TaMoW6 intermetallic (Cmmm) by DFT-LDA (remark: doubtful: it includes the strain energy of another functional's geometry) → formation energy -0.04 eV/atom
Ti2PtCuAl2 (P-6m2), -1.6% uniaxial strain along [1-100] by r2SCAN meta-GGA → density of states within about 0.2 eV of the Fermi level 0.834 states/eV per atom, energy relative to the unstrained cell 2.600 meV/atom, uniaxial stress, positive in tension -3.298 GPa
Mo2WVSe5Te3 (Pm), at 3 GPa by r2SCAN+D3(BJ) → lattice constant a 5.810 Å, lattice constant b 3.354 Å, lattice constant c 12.94 Å, density 7.928 g/cm³, mean distance to the nearest neighbour 2.539 Å, shortest distance from V to its first shell of neighbours 2.456 Å
W2Rh4CuNi intermetallic (P4/nmm) by BEEF-vdW (remark: doubtful: it includes the strain energy of another functional's geometry) → formation energy -0.14 eV/atom